Calculated properties

We ran r2SCAN + transition-state theory with r2SCAN vibrations on Sc on Si's site paired with one Si vacancy in ScSi in Cmcm (remark: this method missed its lab check on diffusion in compounds; uses lower magnetic states in which it wasn't relaxed) and found that its log10(D_defect,b / cm² s⁻¹) at 300 °C is -32.7.
When interstitial Hf in HfSi in Pnma is calculated with r2SCAN + transition-state theory with r2SCAN vibrations (remark: this method missed its lab check on diffusion in compounds; its lowest form is Hf on Si's site plus Si interstitial; a lower path may exist), the log10(D_defect,a / cm² s⁻¹) at 300 °C is -18.3.
We ran RPBE + transition-state theory with r2SCAN vibrations on an Al self-interstitial in AlRe2 in I4/mmm (remark: the same calculation in r2SCAN missed its lab check on diffusion in compounds; a lower path may exist) and found that its log₁₀(Dd / cm² s⁻¹) of the defect itself at 300 °C, perpendicular to the c axis is -4.3.
When a vacant Al site on the Al-terminated (112) facet of Al4Ca in the I4/mmm structure (bulk-truncated surface, most stable termination) is calculated with r2SCAN + transition-state theory with r2SCAN vibrations (remark: this method missed its lab check on pure metals' adatoms; uses lower magnetic states in which it wasn't relaxed), the decimal logarithm of the defect diffusivity in cm²/s for surface migration along [-110] at 300 °C is -9.4, the log10 of the surface-layer thickness–diffusivity product for mass transport (δD, cm^3 s^-1), 100 °C, along [-110], at exact stoichiometry is -33.2, the log10 of the surface-layer thickness–diffusivity product for mass transport (δD, cm^3 s^-1), 300 °C, along [-110], at exact stoichiometry is -24.3 and the log10 of the surface-layer thickness–diffusivity product for mass transport (δD, cm^3 s^-1), 400 °C, along [-110], at exact stoichiometry is -21.9.
We ran RPBE + transition-state theory with r2SCAN vibrations on a Si self-interstitial in CaSi in Cmcm (remark: the same calculation in r2SCAN missed its lab check on diffusion in compounds; a lower path may exist) and found that its log10(D_defect,b / cm² s⁻¹) at 300 °C is -6.9.
We ran RPBE + transition-state theory with r2SCAN vibrations on Li–vacancy pair on the Al sublattice in AlLi in Fd-3m (remark: the same calculation in r2SCAN missed its lab check on diffusion in compounds; its lowest form is Li vacancy plus 2 × Li on Al's site) and found that its log10 Dd (Dd in cm²/s, diffusivity of the defect itself, T = 300 °C) is -12.3.
When a Si self-interstitial in W5Si3 in I4/mcm is calculated with r2SCAN + transition-state theory with r2SCAN vibrations (remark: this method missed its lab check on diffusion in compounds; the barrier is too low for transition-state theory), the log10(D_defect,c / cm² s⁻¹) at 300 °C is -3.8.
We ran r2SCAN + transition-state theory with r2SCAN vibrations on a vacancy on the Hf sublattice in AlHf in Cmcm (remark: this method missed its lab check on diffusion in compounds; a lower path may exist; uses lower magnetic states in which it wasn't relaxed) and found that its log10(D_defect,b / cm² s⁻¹) at 300 °C is -21.2.
When a single silicon atom adsorbed on the Pd/Si-terminated (11-21) face of Pd2Si in the Fe2P structure (terminating atoms displaced, lowest energy found at the periodicity of the truncated bulk) is calculated with RPBE + transition-state theory with r2SCAN vibrations (remark: the same calculation in r2SCAN missed its lab check on pure metals' adatoms; the vibrations may not be converged with the k-points; the crystal distorts easily, so it may depend on the cell; may be far off, as the crystal is nearly unstable; the path runs obliquely to this direction), the decimal logarithm of the defect diffusivity in cm²/s for surface migration along [11-2] at 300 °C is -7.1, the log10 of the surface-layer thickness–diffusivity product for mass transport (δD, cm^3 s^-1), 100 °C, along [11-2], at exact stoichiometry is -29.2, the log10 of the surface-layer thickness–diffusivity product for mass transport (δD, cm^3 s^-1), 300 °C, along [11-2], at exact stoichiometry is -22.6 and the log10 of the surface-layer thickness–diffusivity product for mass transport (δD, cm^3 s^-1), 400 °C, along [11-2], at exact stoichiometry is -20.9.
We ran r2SCAN + transition-state theory with r2SCAN vibrations on the Al atom adsorbed on Al/Au-terminated AuAl(10-1) (P21/m phase) (ideal bulk cut, most stable termination, unit cell with β = 92°) (remark: this method missed its lab check on pure metals' adatoms; a lower path may exist; may depend on the cell's size; this ideal face wouldn't be stable in equilibrium) and found that its log10 of the surface-defect hopping diffusivity in cm²/s at 300 °C, transverse to [010] is -11.0.
We ran r2SCAN + transition-state theory with r2SCAN vibrations on Cu-Al divacancy in CuAl2 in I4/mcm (remark: this method missed its lab check on diffusion in compounds; a lower path may exist) and found that its log₁₀(Dd / cm² s⁻¹) of the defect itself at 300 °C, perpendicular to the c axis is -9.4.
We ran PBEsol + transition-state theory with r2SCAN vibrations on the Ta adatom on Al/Ta-terminated D022 Al3Ta(112) (ideal truncation of the bulk crystal) (remark: the same calculation in r2SCAN missed its lab check on pure metals' adatoms; its lowest form is Ta on Al's site plus Al adatom; a lower path may exist) and found that its log10 of the surface-defect hopping diffusivity in cm²/s at 300 °C, transverse to [11-1] is -21.9, its log10 [δ_sD_s (cm³/s)] across [11-1], 100 °C, stoichiometric compound is -61.6, its log10 [δ_sD_s (cm³/s)] across [11-1], 300 °C, stoichiometric compound is -43.5 and its log10 [δ_sD_s (cm³/s)] across [11-1], 400 °C, stoichiometric compound is -38.5.
When the Al atom adsorbed on Al/Cu-terminated CuAl(20-1) (C2/m phase) (ideal cut, cell with β = 125°) is calculated with RPBE + transition-state theory with r2SCAN vibrations (remark: the same calculation in r2SCAN missed its lab check on pure metals' adatoms; another, rearranged cut of this plane is lower; this ideal face wouldn't be stable in equilibrium), the decimal logarithm of the defect diffusivity in cm²/s for surface migration along [0-10] at 300 °C is -8.1.
When a La self-interstitial in LaSi2 in I41/amd is calculated with PBEsol + transition-state theory with r2SCAN vibrations (remark: the same calculation in r2SCAN missed its lab check on diffusion in compounds; its lowest form is La on Si's site plus Si interstitial; a lower path may exist), the log10(D_defect,c / cm² s⁻¹) at 300 °C is -12.2.
We ran r2SCAN + transition-state theory with r2SCAN vibrations on the aluminum vacancy on the aluminum-terminated (210) face of RhAl in the CsCl structure (bulk-truncated surface, most stable termination) (remark: this method missed its lab check on pure metals' adatoms) and found that its log10 of the surface-defect hopping diffusivity in cm²/s at 300 °C, transverse to [001] is -20.6, its log10 [δ_sD_s (cm³/s)] across [001], 100 °C, stoichiometric compound is -44.7, its log10 [δ_sD_s (cm³/s)] across [001], 300 °C, stoichiometric compound is -32.0 and its log10 [δ_sD_s (cm³/s)] across [001], 400 °C, stoichiometric compound is -28.4.
We ran r2SCAN + transition-state theory with r2SCAN vibrations on the Si vacancy on Si/Ti-terminated FeB-type TiSi(010) (ideal cut) (remark: this method missed its lab check on pure metals' adatoms; uses lower magnetic states in which it wasn't relaxed; this ideal face wouldn't be stable in equilibrium) and found that its decimal logarithm of the defect diffusivity in cm²/s for surface migration along [001] at 300 °C is -21.7, its log10 of the surface-layer thickness–diffusivity product for mass transport (δD, cm^3 s^-1), 100 °C, along [001], at exact stoichiometry is -58.5, its log10 of the surface-layer thickness–diffusivity product for mass transport (δD, cm^3 s^-1), 300 °C, along [001], at exact stoichiometry is -41.0 and its log10 of the surface-layer thickness–diffusivity product for mass transport (δD, cm^3 s^-1), 400 °C, along [001], at exact stoichiometry is -36.2.